First-principles data

Within LAK on r2SCAN geometries, a Ga atom (neighbours O at 1.81, 1.86, 1.93 and 1.98 Å; nearest metal Ga at 2.94 Å; 4.92 Å from the defect) at an O vacancy (charge +1; the missing O was bonded to 3 Ga; nearest metals Ga at 1.8 Å, Ga at 1.8 Å, Ga at 1.9 Å, Ga at 3.4 Å and Ga at 3.5 Å) in am-Ga<sub>2</sub>O<sub>3</sub> (remark: not checked against measurements; a learned potential made the glass; the isotropic part lacks core polarization; this form is never the stable one in HSE06) is found to have an isotropic ⁶⁹Ga hyperfine interaction A<sub>iso</sub> of 35.6 MHz, a ⁶⁹Ga principal HFCC (smallest in magnitude) of 33.3 MHz, a principal ⁶⁹Ga hyperfine coupling constant of intermediate magnitude of 33.5 MHz and a ⁶⁹Ga hyperfine principal value (largest in magnitude) of 40.1 MHz.

A Ga atom (neighbours O at 1.79, 1.87 and 1.87 Å; nearest metal Zn at 2.76 Å; 1.72 Å from the defect) with the most spin in its sphere at an O vacancy (charge +1; the missing O was bonded to 2 Ga and 1 Zn; nearest metals Ga at 1.7 Å, Zn at 1.9 Å, In at 2.8 Å, Ga at 2.8 Å and In at 3.4 Å) in am-InGaZnO<sub>4</sub> was studied in LAK on r2SCAN geometries (remark: not checked against measurements; a learned potential made the glass; the isotropic part lacks core polarization; this form is never the stable one in HSE06), where its isotropic ⁶⁹Ga hyperfine interaction A<sub>iso</sub> equals 1493 MHz, its ⁶⁹Ga principal HFCC (smallest in magnitude) equals 1416 MHz, its principal ⁶⁹Ga hyperfine coupling constant of intermediate magnitude equals 1417 MHz and its ⁶⁹Ga hyperfine principal value (largest in magnitude) equals 1646 MHz.

Within LAK on r2SCAN geometries, a Ga atom (neighbours O at 1.83, 1.87 and 1.89 Å; nearest metal Ga at 2.63 Å; 1.85 Å from the defect) with the most spin in its sphere at an O vacancy holding one H (charge 0; as H on metal; the missing O was bonded to 3 Ga; nearest metals Ga at 1.7 Å, Ga at 1.9 Å, Ga at 2.1 Å, Ga at 3.4 Å and Ga at 3.5 Å) in amorphous GaZnO_x (Ga/Zn = 5/1) (remark: not checked against measurements; a learned potential made the glass; it may ionize in a larger cell; the isotropic part lacks core polarization; this form is never the stable one in HSE06) is found to have an isotropic ⁶⁹Ga hyperfine interaction A<sub>iso</sub> of 1695 MHz, a ⁶⁹Ga principal HFCC (smallest in magnitude) of 1642 MHz, a principal ⁶⁹Ga hyperfine coupling constant of intermediate magnitude of 1643 MHz and a ⁶⁹Ga hyperfine principal value (largest in magnitude) of 1799 MHz.